| compound | system | theory | remark | initial-state gallium 1s core-electron binding energy minus its mean value in the film without defects [eV] | initial-state Ga 1s core-level binding energy shift relative to the same atom in the defect-free structure [eV] |
|---|---|---|---|---|---|
| amorphous In-Ga-O with In:Ga = 1:5 | Ga atom (bonded to 4 O; 3.65 Å from the defect) at an O vacancy (charge 0; the missing O was bonded to 3 Ga; nearest metals Ga at 1.5 Å, Ga at 1.7 Å, Ga at 1.9 Å, Ga at 3.6 Å and Ga at 3.6 Å) | r²SCAN | not checked against measurements; a learned potential made the glass; with the core hole its sign may differ | 0.15 | -0.15 |